First-principles data

Crystal  Space group  Functional  Formation energy [eV/atom]
Ga<sub>2</sub>HgSe<sub>2</sub>Te<sub>2</sub>  No. 5  r2SCAN+rVV10  -0.46